Simulation summary

O₃Rh₄ (space group P4̄m2, No. 115) | r2SCAN | formation energy -0.48 eV per atom
Bi₅Sn₃Tb (space group P3m1, No. 156) | r²SCAN+rVV10 | density 8.39 g/cm³ | energy above competing phases 23 meV/atom | states at Fermi level 0.10 per eV per atom
Ta4Mn5CoAl2 (space group C2/m), (010) surface | r2SCAN | surface energy 2.58 J/m²
F₄Rh₃ (space group P3, No. 143) | r2SCAN (remark: the magnetic order is undecided) | magnetic moment 0.03 μB per atom
SrFeO(BO3) (space group Pnma) | r²SCAN+U | largest atomic moment 3.90 μB | magnetisation 0.00 T | lead of parallel spins over the best other order -61 meV per magnetic atom
MnMo (space group Fd3̄m, No. 227) | PBEsol | volume 13.2 Å³ per atom
O₅SiSn₃ (space group P6̄, No. 174) | r²SCAN+rVV10 | density 5.15 g/cm³ | energy above competing phases 158 meV/atom | cohesive energy 5.11 eV/atom
MoO₇ScV (space group R3m, No. 160) | r²SCAN+rVV10 | volume 13.8 Å³ per atom
MgB2C3 (space group C2/c) | diffusion Monte Carlo on cohesion (with LDA's fixed nodes) | cohesive energy by diffusion Monte Carlo 6.21 eV per atom
Al₂CaF₈ (space group C2/m, No. 12) | r2SCAN | density 3.02 g/cm³ | energy above competing phases 28 meV/atom | cohesive energy 5.43 eV/atom
MnO₆Ti₂ (space group I4₁/amd, No. 141) | HSE06 (remark: the magnetic order is undecided) | magnetic moment 0.00 μB per atom
AlGa₂Rh₅V₂ (space group R3̄m, No. 166) | r2SCAN | magnetic moment 0.00 μB per atom